DFT results

With rev-vdW-DF2//r2SCAN+rVV10, we obtain for the reaction Hf(NH3)* + 4 F* → Hf vacancy + HfF4(NH3)(g) at a top Hf atom (originally bonded to already come out onto the surface, 6.3 Å from its site, and has 6 F) on fluorinated m-HfO2(-111) with 18.3 F/nm² (on a reconstructed surface, cell area 1.31 nm²) (remark: not checked against measurements; the surface has many rebuilt forms, and lower ones may exist; the surface is metastable, as it has a lower form) a desorption energy of the etch product of 2.50 eV.
Calculations on the reaction AlBr3* → Al vacancy + AlBr3(g) at a top Al atom (originally bonded to 5 F) on α-AlF3(01-12) at its fivefold-coordinated site (periodic surface cell, 1.92 nm² in area) with HSE06-D3(BJ)//r2SCAN+rVV10 (remark: not checked against measurements; a state may be metastable) yield a desorption energy of the etch product of 2.71 eV.
Calculations on the reaction Al(Me2amd)2* + F* → Al vacancy + AlF(Me2amd)2(g) (Me2amd = N,N'-dimethylacetamidinate) at a top Al atom (originally bonded to 3 O and 3 F) on fluorinated α-Al2O3(0001), with 15.3 F per nm² (1.37 nm² cell) with ωB97M-V//r2SCAN+rVV10 (remark: not checked against measurements) yield a desorption energy of the etch product of 2.32 eV.
Calculations on the reaction Zr(CH3)4* → Zr vacancy + Zr(CH3)4(g) at a top Zr atom (originally bonded to 6 F) on ZrF4 (β polymorph), (-111) surface (periodic surface cell, 1.80 nm² in area) with HSE06-D3(BJ)//r2SCAN+rVV10 (remark: not checked against measurements) yield a desorption energy of the etch product of 0.71 eV.